Formula  Symmetry  Case  Functional  Remark  Result
La2Pd2Al  Fdd2  -  GGA-PBEsol  -  density 7.643 g/cm³; mean distance to the nearest neighbour 2.768 Å; lattice constant a 10.04 Å; lattice constant b 15.73 Å; lattice constant c 5.695 Å; mean distance from the La site to its 15 nearest neighbours 3.404 Å
orthorhombic Ti2BN  #63  +3% [010] uniaxial strain, lateral dimensions fixed  AM05  -  density of states within about 0.2 eV of the Fermi level 0.379 states/eV per atom
rhombohedral Sc4Pd2AgIn  #166  biaxially strained by -0.5% in the (11-20) plane  GGA-PBEsol  -  density of states within about 0.2 eV of the Fermi level 0.726 states/eV per atom; energy relative to the unstrained cell 0.492 meV/atom; mean in-plane stress, positive in tension -0.765 GPa
cubic MnRuRhGe  #216  biaxially strained by -2% in the (001) plane  r²SCAN  -  net magnetic moment 1.0 μB per atom
K2NiF4-type distrontium titanate  -  biaxially strained by +1.5% in the (001) plane  LDA  doubtful  mean electron effective mass 0.61 electron masses
Hf3Mn2Pd  P4/mmm  +2% biaxial strain in the (110) plane, other dimensions held  GGA-PBEsol  -  density of states within about 0.2 eV of the Fermi level 0.629 states/eV per atom; energy relative to the unstrained cell 14.74 meV/atom; mean in-plane stress, positive in tension 7.098 GPa
TaPt2Se4STe  Cm  -  SCAN  doubtful: it includes the strain energy of another functional's geometry  formation energy -0.5 eV per atom
delafossite silver aluminium oxide  #166  uniaxially strained by +1.5% along [11-20]  r²SCAN  doubtful  hole mass (harmonic mean over directions) 1.154 m_e
tetragonal ScInAl2N4  #123  -  AM05  doubtful: it includes the strain energy of another functional's geometry  formation energy -0.8 eV per atom
MgSc3O  Cmmm  -  BEEF-vdW  -  formation energy -1.2 eV per atom
cubic NbCo2Ag  #225  -  LDA  -  density of states within about 0.2 eV of the Fermi level 0.428 states/eV per atom; mean Fermi velocity 3.502 10⁵ m/s
rhombohedral ordered PbS0.5Se0.5  #166  -  r²SCAN  -  energy relative to the Pmn21 structure -6.51 meV/atom
orthorhombic MoPdSi  #62  -  GGA-PBEsol  -  density of states within about 0.4 eV of the Fermi level 0.733 states/eV per atom; shear modulus (Hill average) 80.38 GPa; Young's modulus (Hill average) 216.2 GPa; Poisson's ratio (Hill average) 0.345; longitudinal speed of sound in a polycrystal 6.113 km/s; transverse speed of sound in a polycrystal 2.976 km/s
WPtNi2Al4  R3m  +1.5% uniaxial strain along [11-20]  r²SCAN  -  density of states within about 0.2 eV of the Fermi level 0.524 states/eV per atom; energy relative to the unstrained cell 1.507 meV/atom; uniaxial stress, positive in tension 2.445 GPa
BaPbTi2O6  Amm2  at 20 GPa  AM05  -  calculated band gap 1.8 eV
orthorhombic Nb5Cr  #65  biaxially strained by -2% in the (001) plane  r²SCAN  -  calculated band gap 0.0 eV